B2GP-PLYP-D3(BJ)//ωB97X-D3(BJ) predicts that the gas-phase ion-pair formation e⁻ + GaPhCl2 → GaCl2⁻ + Ph⁺ + e⁻ (remark: not checked against measurements) has a thermodynamic threshold energy at 0 K of 8.91 eV.

DFT-r2SCAN gives an O atom (bonded to 1 In and 3 Zn; 3.34 Å from the defect) at interstitial H (charge -1; as H on metal; nearest metals In at 1.9 Å, Zn at 1.9 Å, Zn at 3.0 Å, In at 3.1 Å and In at 3.3 Å) in amorphous mixed oxide of indium, gallium and zinc in the atomic proportions 5:1:6 (remark: such values missed their lab check; a learned potential made the glass; usually not the lowest form at this charge) an electric quadrupole coupling constant C_Q of the O-17 nucleus of 3.16 MHz and an EFG asymmetry parameter η of 0.61.

DFT-PBEsol predicts that interstitial F diffusion in beta-gallium(III) oxide (path: the lowest for long-range travel along one line, charge -1) (remark: not checked against measurements) has a barrier height for migration of 0.44 eV, a ΔV_m (> 0 if the migration barrier rises under compression) of -2.1 Å³, a strain derivative of the migration barrier for biaxial strain in the (001) plane (tensile positive) of 22 meV/% and a strain derivative of the migration barrier for uniaxial stress along [100] (tensile strain positive) of 58 meV/%.

DFT-r2SCAN predicts that an O atom (bonded to 1 In and 3 Zn at 1.93 to 2.25 Å) in amorphous oxide of In and Zn in the atomic ratio 1:1 (defect-free, quenched sample 3) (remark: such values missed their lab check; a learned potential made the glass) has an electric quadrupole coupling constant C_Q of the O-17 nucleus of 2.57 MHz and an EFG asymmetry parameter η of 0.13.

PBE0-D3(BJ) predicts that gaseous PH2(OtBu) has a dipole moment of the molecule, μ of 2.17 D, a HOMO level of -7.16 eV, a computed E_gap (HOMO-LUMO) of 6.87 eV, a ZPE correction to the electronic energy of 377.8 kJ mol⁻¹, a standard absolute molar entropy, 298 K of 364 J/(mol K) and a harmonic ν̃ of the most intense IR band of 975 cm⁻¹.

ωB97M-V//ωB97X-D3(BJ) gives gaseous Mo(O)H2 (name: dihydridooxomolybdenum) (remark: the singlet is spin-contaminated, so the true gap is probably about twice this) an electronic energy difference (singlet minus triplet) of 0.33 eV.

DFT-HSE06 predicts that B on Si's site next to interstitial H in α-quartz SiO2 (space group P3221) (charge +1, spin 1/2, about C1 symmetry, nucleus: O with 2 Si at 1.60 to 1.64 Å, 2.63 Å from the atom with the most spin) (remark: HSE06, which gave the structure, may spread the hole too far) has an isotropic ¹⁷O hyperfine constant A_iso of -9.49 MHz, an A_dip(¹⁷O) (A∥ = A_iso + 2A_dip) of -7.13 MHz, a quadrupolar coupling constant χ of oxygen-17 of -5.53 MHz, an EFG asymmetry parameter η of 0.22, a spin density integrated over the atom's Voronoi cell of 0.038 electrons and an integrated s spin density inside the atomic PAW sphere of 0.001 electrons.

rev-vdW-DF2 gives an ordered monolayer of the thiol C11H25NS (R-SH → RS* + H*, R = 11-aminoundecyl, H* on a surface anion) on HfO₂(1̄11) (monoclinic, clean surface) (4.58 molecules per nm², 2 per cell) (remark: this kind of calculation missed its lab check; such changes were mostly too negative; protons moved, so the layer isn't quite the equation's product) a surface-dipole contribution to the work function change on coating (vacuum-level step, no band bending) of -0.46 eV.

r²SCAN+rVV10 predicts that the reaction B-O + NH3 → B-NH2 + H-O of one molecule with one B-O bond in borosilicate glass with four B to 15 Si (modelled as Si30B8O72) (at one 1.36 Å bond picked as typical, with the attacked B bonded to 3 O, and the leaving O to 1 B and 1 Si at an angle of 125° to the bond) (remark: barely checked against measurements; the glass is a bond-switching model; probably about 0.2 eV too low, to judge by coupled cluster on molecules) has a transition-state energy relative to the gas-phase molecule and pristine glass of 0.79 eV and an E_a (from the molecule's lowest state next to the bond) of 1.69 eV.

CCSD(T)//ωB97X-D3(BJ) gives the dissociation of GeH₃(SiH₃) into GeH₂(SiH₃) and H in the gas phase (remark: not checked against measurements) a dissociation energy at 0 K of 3.49 eV.

HSE06 on r²SCAN geometries predicts that an O atom (bonded to 3 In and 1 Ga; 3.37 Å from the defect) at an O vacancy holding one H (charge -1; as H on metal; the missing O was bonded to 3 In and 1 Zn; nearest metals In at 1.7 Å, In at 2.0 Å, In at 2.3 Å, In at 3.5 Å and In at 3.9 Å) in amorphous mixed oxide of indium, gallium and zinc in the atomic proportions 10:1:1 (remark: such values missed their lab check; a learned potential made the glass; it may ionize in a larger cell; metals trap two of the electrons, and in HSE06 such forms are almost never as stable as charge +1) has an electric quadrupole coupling constant C_Q of the O-17 nucleus of 3.88 MHz.

RPBE on r²SCAN+rVV10 geometries gives one Mo atom on free-standing monolayer 1H-MoSe2 with a vacancy of one Mo and three of its Se neighbours (cut from the upper face) (remark: the same calculation in r2SCAN+rVV10 missed its lab check; a lower path may be missing) an energy of the transition state for crossing the sheet, with the free atom as zero of -5.08 eV and a transition-state energy for passing through the sheet, relative to an adatom on the pristine sheet of -4.60 eV.